- amorphous Ga-Zn mixed oxide with a molar Ga-to-Zn ratio of 5:1, O atom (bonded to 2 Ga and 2 Zn; 2.85 Å from the defect) at an O vacancy with one H 2.9 Å away (charge -1; as H on metal; the missing O was bonded to 3 Ga; the metals nearest to the vacant site are Ga at 1.5 Å, Ga at 1.6 Å, Ga at 2.1 Å, Ga at 3.1 Å and Ga at 3.5 Å): LAK on r2SCAN geometries (remark: such values missed their lab check; a learned potential made the glass; metals trap two of the electrons) C_Q(¹⁷O) 2.82 MHz
- GaN(10-10) with each surface Ga terminated by one F and each surface N by one H, etch step *GaF + *NH + HF(g) + HF(g) → *GaF-F + *NH-H + HF(g) (HF splitting its H-F bond over GaF and NH, with a second HF as the proton's relay), 0.99 nm² cell: RPBE//r2SCAN+rVV10 (remark: not checked against measurements) energy of co-adsorption of both molecules prior to reaction (exothermic negative) -0.35 eV, reaction energy from separated reactants to separated products 1.83 eV, ΔE_rxn (separated reactants → separated products, best site found) 1.41 eV, relative energy of the adsorbed product state (separated reactants = 0) 1.74 eV
- step Mo(C6H6)(CO)3* → Mo(cyclo[CCHCHCHCHCH])(CO)3* + H* on Mo(110) at a NH precoverage of 9.1 × 10¹⁴ cm⁻², 1.75 nm² cell: harmonic transition-state theory on r2SCAN+rVV10//rev-vdW-DF2 (remark: the same calculation in rev-vdW-DF2 missed its lab check on clean surfaces' barriers; the layer rearranges into a lower form than its reference; the barrier may be too high, as the path starts above the reactants' lowest state; counts from the reactant's rearranged layer; the top may be too high, as its layer is in a higher form than the reactant's; may be too fast, as any rise to the separated fragments isn't counted) log10 kf(200 °C) in s⁻¹ -2.8, log10 kf(300 °C) in s⁻¹ 0.1, log10 kf(400 °C) in s⁻¹ 2.2
- the reaction CO* → C* + O* on Al-terminated RuAl(100) precovered with 11.2 CO per nm², 1.07 nm² cell: harmonic transition-state theory on rev-vdW-DF2 (remark: this method missed its lab check on clean surfaces' barriers; an adsorbed state may be short-lived; the layer rearranges into a higher form than its reference, and a lower one may exist; the surface itself rearranges) log10 of the backward rate constant in site⁻¹ s⁻¹ at 300 °C and unit coverages 0.2
- Si2H6* + I* ⟶ SiH3SiH2* + HI* over the Si-terminated tetragonal-phase MoSi2(112) slab precovered with 5.6 I atoms per nm², 1.24 nm² cell: harmonic transition-state theory on RPBE//rev-vdW-DF2 (remark: the surface itself rearranges; the layer rearranges into a higher form than its reference, and a lower one may exist; the search may have missed a lower arrangement of the layer) log10 of the forward reaction rate per site in s⁻¹ at unit coverages and 200 °C -8.3, log10 of the forward reaction rate per site in s⁻¹ at unit coverages and 300 °C -4.8, log10 of the forward reaction rate per site in s⁻¹ at unit coverages and 400 °C -2.3, log10 of the backward rate constant in site⁻¹ s⁻¹ at 300 °C and unit coverages -1.1
- gaseous Ru(CO)4(py), name: tetracarbonyl(pyridine)ruthenium: G0W0@ωB97X-D3(BJ)//ωB97X-D3(BJ) (remark: not checked against measurements) binding energy of occupied level 25 counted down from the HOMO, degenerate levels counted once 34.0 eV
- NH2 on AlN(10-10) with each top-layer Al capped by one F and each top-layer N by one H, coverage 1.08 per nm², intact: r2SCAN+rVV10 net charge of the adsorbed species by Bader partitioning 0.03 e, vacuum level shift ΔE_vac due to adsorption -0.74 eV, absolute value of the Hirshfeld magnetic moment on the adsorbate 0.94 μB
- clean (110) face of InP, reaction GaCl3(g) → GaCl2* + Cl* (dissociative adsorption; GaCl2 goes to the P atom and Cl to the In atom) at two top atoms that face each other across a trough (bare In and bare P), 1.47 nm² cell: r2SCAN+rVV10 ΔZPE_ads before reaction 0.03 eV
- As_Se in free-standing monolayer 1T-HfSe2: rev-vdW-DF2 (remark: such values missed their lab check) (+1/−1) transition level above the valence band -0.15 eV, (+1/−1) transition level below the conduction band 0.72 eV, ε(+1/-1) vs. vacuum -5.85 eV
- nickel silicide NiSi in Pnma, Si-site La (LaSi): PBEsol on r2SCAN geometries (remark: not checked against measurements; may not be converged with the cell's size) dissolution energy of La with elemental bulk La and Si as reference states 2.78 eV
- isolated W adatom on one Ru layer pseudomorphic with Pt(111): r2SCAN+rVV10 (remark: this method missed its lab check on metal adatoms; the adatom is metastable, as it's lower once it enters or rearranges the surface; the program warned about an electronic state; the slab's magnetism may be an artefact; the added element's arrangement is assumed) Eb of the adatom relative to the free atom (negative = bound) -7.810 eV
- orthorhombic Hf0.5Zr0.5O2 between W(001) electrodes, O atom (bonded to 1 Hf at 2.06 Å, 2 Zr at 2.20 to 2.21 Å and 1 La at 2.59 Å; bonded to the added La; 3.7 Å into the orthorhombic Hf0.5Zr0.5O2 from the electrode's outer plane that the polarization points towards) at La on Hf's site (2.4 Å into the orthorhombic Hf0.5Zr0.5O2 from the electrode's outer plane that the polarization points towards) in a stack: LAK ΔSCF on r2SCAN geometries (remark: atoms' shifts narrowly missed their lab check; one small model of the interface; the oxide's binding energies are probably too high) O 1s core-electron binding energy (CEBE) from the Fermi level, with one-line calibration to experiment 530.93 eV
- BN in F-43m, Mg on B's site next to Mg on B's site, charge -1, spin 1/2, about C2v symmetry, nucleus: N with 4 B at 1.54 to 1.58 Å, 2.37 Å from the atom with the most spin, mean of 4 alike: r2SCAN on HSE06 geometries (remark: in a test radical the isotropic part was over 25% off the all-electron value) isotropic hyperfine parameter A_iso of ¹⁴N 4.18 MHz, ¹⁴N dipolar HFCC A_dip (A∥ = A_iso + 2A_dip) 2.37 MHz
- interstitial carbon close to the interface of SiO2 with the (11-20) face of 4H-SiC, 1.3 Å into the amorphous SiO2 from interface 2, bonded to 1 C + 1 H + 1 O + 1 Si at charge +2, bonded to 1 O + 2 Si at charge -2: HISS (remark: one site in one model; the defect moves or rebonds away from this site; the same calculation in HSE06 missed its lab check) thermodynamic transition level ε(+2/0) relative to the 4H-SiC valence band maximum 1.07 eV
- amorphous In-Ga mixed oxide with a molar In-to-Ga ratio of 2:1, O atom (bonded to 3 In at 2.04 to 2.10 Å), defect-free, quenched sample 8: HSE06 on r2SCAN geometries (remark: such values missed their lab check; a learned potential made the glass) C_Q(¹⁷O) 4.62 MHz
- bilayer of α-In2Se3-type In2Te3 (fourfold side up) on α-In2Se3-type In2Te3 (fourfold side down) in AbBcA AbCcA stacking, sites lettered from the bottom, anions in capitals: HSE06-D3(BJ) on r2SCAN+rVV10 geometries (remark: not checked against measurements; a layer's own planes slip at some shifts, so it may keep its form only by symmetry; sensitive to the layer spacing, which this method didn't relax) energy of this stacking minus that of AbBcA BcAaB stacking 237.51 meV per unit cell